With r2SCAN+rVV10, we obtain for KAgScBr6 [C2] a magnetic moment per atom of 0.0 Bohr magnetons per atom.